bare Ru(0001), band of the Mo-F stretch of F bonded to Mo and Ru (the higher in wavenumber of 2 such; one mode per cell) at the reacting site after the step MoF6 → MoF5* + F*, 1.0 nm² cell by DFT (PBEsol) (remark: not checked against measurements; the product may have lower forms) → IR band intensity per simulation cell (electric field along the surface normal) 7.8 km/mol
on Rh(111), the step Rh(cyclo-CCHCHCHCH)(CH2CHCHCH2)(a) → Rh(CH2CHCHCH2)(a) + cyclo-CCHCHCHCH(a) by harmonic transition-state theory on rev-vdW-DF2 (remark: this method missed its lab check on barriers; an adsorbate's ring lies on the surface, and has nearly left its metal) → lg(k_fwd/s⁻¹) at 200 °C 3.4, lg(k_fwd/s⁻¹) at 300 °C 5.0, lg(k_fwd/s⁻¹) at 400 °C 6.2
reaction Ni(CH2CHCH2)2(g) + AlI3(g) + 5/2 H2(g) → NiAl(s) + 2 CH3CHCH2(g) + 3 HI(g) by ωB97M(2) with measured sublimation enthalpies and rev-vdW-DF2's formation energy of the solid (remark: the same calculation in ωB97M-V missed its lab check) → ΔH_rxn(298 K) 1.07 eV
initially bare Ge(100), with buckled dimers (p(2×2)), then modified (added HCl: 6.3 per nm²), recoil ejection of GeHCl2 from the surface, kick along the outward normal to the group GeHCl2 as a whole, which has 1 Ge-Ge bond to the surface and whose Ge lies 1.80 Å below the highest atom, 1.28 nm² cell at 0 K, one trajectory after a recoil of 3.146 eV by r2SCAN molecular dynamics → largest displacement of any substrate atom when the GeHCl2 fragment breaks free of the surface 0.77 Å
In-Ga-Zn oxide (amorphous, 1:1:4 metal atomic ratio), O atom (bonded to 2 In and 2 Zn; 3.34 Å from the defect) at interstitial H (charge -1; as a hydroxyl; nearest metals Ga at 2.5 Å, Zn at 2.6 Å, Zn at 2.6 Å, Zn at 2.9 Å and Ga at 2.9 Å) by LAK on r2SCAN geometries (remark: such values missed their lab check; a learned potential made the glass; it may ionize in a larger cell; metals trap two of the electrons, and in HSE06 such forms are almost never as stable as charge +1; the sign means little, as η is near 1) → C_Q(¹⁷O) 1.93 MHz
baddeleyite-type HfO2, H_i–Nb_Hf complex, total spin moment of 0 μB in the +2 charge state and 1 μB in the +1 charge state, with a metastable structure in the +1 charge state by HISS (remark: the pair isn't bound at some charges; this method missed its lab check) → ε(2+/1+) − Ev 3.94 eV, Ec − ε(2+/1+) 2.64 eV
amorphous indium-zinc oxide (1:2 In:Zn), O atom (neighbours Zn at 1.96 Å (which has 4 O), In at 2.15 Å (5 O), In at 2.15 Å (4 O), Zn at 2.21 Å (5 O); 2.2 Å from the defect) at an O vacancy (charge +2; the missing O was bonded to 1 In and 3 Zn; nearest metals Zn at 2.0 Å, Zn at 2.1 Å, Zn at 2.5 Å, In at 2.8 Å and In at 2.9 Å), broadening width 1 eV, energies corrected to reproduce the experimental peak in ZnO by LAK with a full core hole on r2SCAN geometries (remark: such values missed their lab check; a learned potential made the glass; includes a lasting rearrangement of the glass) → onset energy of the oxygen K-edge NEXAFS spectrum at the 0.25 Mb level 531.34 eV, O K-edge absorption centroid position in the 528–548 eV window 538.33 eV, location of the 1st of 4 maxima in the O K-edge absorption cross-section 532.8 eV, absorption peak position E_peak at the O K edge (peak 2 of 4) 534.8 eV, E_peak (O K-edge absorption, peak 3 of 4) 537.0 eV, energy of the 4th of 4 peaks in the oxygen K-edge X-ray absorption spectrum 545.3 eV
(110)-oriented RuO2 with a clean surface, etch step CF4(g) → CF3 (on 1 Ru) + F (on 1 Ru), where the CF3 is held only through its F, with no bond from its C to the surface (CF4 breaking its C-F bond), lateral cell area of 1.18 nm² by RPBE//r2SCAN+rVV10 (remark: not checked against measurements; a far lower form of the product probably exists; its electronic state is in doubt; r2SCAN+rVV10's magnetism here may be an artefact) → barrier height for the reverse reaction 0.06 eV